DFT results

According to PET-OMat-S (machine-learned potential), CdCu7 in Fm-3m, #225 (+0.75% uniaxial strain along [001]) has a strain energy per atom of 0.141 meV per atom and a stress along the uniaxial loading direction (positive for tension) of 0.457 GPa.

At the r2SCAN level, RbGaP in C2/m shows a calculated direct band gap of 1.181 eV.